Simulation summary

| Formula | Space group | Case | Theory | Remark | Planar fault energy [mJ/m²] |
|---|---|---|---|---|---|
| Pd | Fm-3m | inclusion of four hexagonally stacked layers on (111), both faces together | PBEsol on r2SCAN geometries | not checked against measurements | 355 |
| cubic CdSe | F-43m | embedded four-layer slab with hexagonal stacking on (111), both faces together | HSE06 on r2SCAN geometries | not checked against measurements | -1.8 |
| cubic GaP | F-43m | anti-phase boundary on the (110) plane, after sliding sideways from the ideal structure, with 2×10²⁰ free holes per cm³ | PBEsol on r2SCAN geometries | not checked against measurements | 472 |
| SiC | F-43m | intrinsic stacking fault on (111), with 2×10²⁰ free electrons per cm³ | PBEsol on r2SCAN geometries | not checked against measurements | 7.0 |